Simulation summary

DFT (r2SCAN) predicts that the V_F× defect (site 2 of 3) in orthorhombic Mn3ZnF8 (#21) (36-atom supercell) (remark: not the ground state) has a total spin moment per cell of 44 μ_B and a largest local magnetic moment (spin contribution) of 4.456 μ_B.